1. m-ZrO₂, tantalum replacing zirconium next to chlorine replacing oxygen (Ta(Zr)–Cl(O)), charge -1, spin 1/2, on the O site with 3 Zr at a mean 2.09 Å, about C1 symmetry, nucleus: Zr with 7 O at 2.07 to 2.30 Å, 3.39 Å from the atom with the most spin: HSE06 (remark: not checked against measurements; this charge is never the stable one) quadrupole interaction constant eQV_zz/h for zirconium-91 -23.6 MHz, η_EFG 0.80